{"compound": "indium phosphide", "space_group": "I4̄m2", "system": "with -0.5% equibiaxial strain applied parallel to (001)", "method": "PBE0", "computed widest gap near the Fermi level [eV]": 2.108, "computed gap between filled and empty levels [eV]": 2.108, "measured": "unstrained InP (F-43m): band gap = 1.35 eV (300 K)"}
{"compound": "MoVS₄", "space_group": "P6̄m2", "system": "Va_S⁰ (next to 3 Mo), cell size N_atoms = 24", "method": "LDA", "density of states within about 0.4 eV of the Fermi level [states/eV per atom]": 0.454, "spin polarisation near the Fermi level [%]": -7.64, "net spin moment of the cell [μB]": 1.704, "largest spin moment on one atom [μB]": 0.419}